At the LDA level, the (110) facet of KAs2 (space group C2/m, No. 12) (thickness t = 13.7 Å) shows a calculated band gap of 0.5 eV.
According to HSEsol, the (110) facet of GdCu (space group Pm-3m, No. 221) (thickness t = 9.7 Å) has a calculated band gap of 0.0 eV.
According to MGGAC, a sheet of WSTe (space group R3m) (1 layer) has a calculated band gap of 1.5 eV.
According to r²SCAN, the (001) facet of MgPd2As (space group Cmcm, No. 63) (thickness t = 10.8 Å) has a calculated band gap of 0.0 eV.
According to HSE06+D3(BJ), a sheet of HfZr2TiTe8 (space group P2/m) (2 layers) has a calculated band gap of 0.0 eV.
According to HSE, the (110) surface of Ag2PdO2 (space group C2/m) (5.6 Å film) has a calculated band gap of 1.1 eV.
At the GGA-PBEsol level, the (11-20) facet of IrRh2Ni2Al5 (space group R3m, No. 160) (thickness t = 4.2 Å) shows a calculated band gap of 0.0 eV.
At the r2SCAN+rVV10 level, HfZr3Co4Ni4In4 (space group P-43m, No. 215) shows a calculated band gap of 0.0 eV.
According to HSEsol, a sheet of SrGe2As2 (space group R-3m) (3 layers) has a calculated band gap of 0.3 eV.
According to GGA-PBEsol, HfTiNi2Si2 (space group P-4m2, No. 115) has a calculated band gap of 0.7 eV.
At the HISS level, the (10-10) facet of Mg2RhSi (space group P6_3/mmc, No. 194) (thickness t = 3.6 Å) shows a calculated band gap of 0.0 eV.
According to HSE06+D3(BJ), TaMoS4 (space group Pmma) has a calculated band gap of 0.0 eV.